beta-Ga2O3 [C2/m], Se on O's site, charge +1, spin 1/2, on the O site with 3 Ga at a mean 1.91 Å, about C1 symmetry, nucleus: Ga with 3 O at 1.81 to 1.83 Å and 1 Se at 2.32 Å, 2.32 Å from the atom with the most spin
functional: DD-PBE0 on HSE06 geometries
remark: this charge is never the stable one
⁶⁹Ga quadrupolar coupling constant CQ: 37.7 MHz
Voronoi spin population of the atom: 0.001 electrons